First-principles data

r2SCAN predicts that CuGa3P2Se2 [P-4m2] has an electron-phonon coupling λ with 0.05 holes per atom in r2SCAN of 0.147, a logarithmic mean energy of the phonons that couple with 0.05 holes per atom in r2SCAN of 14.0 meV, a superconducting temperature by anisotropic theory with 0.05 holes per atom in r2SCAN of 0.0 K and a superconducting temperature with 0.05 holes per atom in r2SCAN of 0.0 K. r2SCAN+rVV10 predicts that strontium selenate (SrSeO₄) [P2₁/c] has a formation energy of -1.91 eV/atom. Experimentally, SrSeO4 (P21/c) has a formation enthalpy of -1152.7 kJ/mol (single crystal, 298.15 K, derived via ionic enthalpies, possible systematic error, solution calorimetry and solubility).